hydroxylated (101) face of α-cristobalite SiO2 with 4.9 OH nm⁻² present as single silanols, band of the O-H stretch of OH bonded to Hf and Si (one mode per cell) at the reacting site after the step O-H* + Hf(OEt)4 → O-Hf(OEt)3* + EtOH, in-plane cell area of 1.6 nm² by rev-vdW-DF2 (remark: the product may have lower forms) -> avg. bond length (stretching bonds) 0.980 Å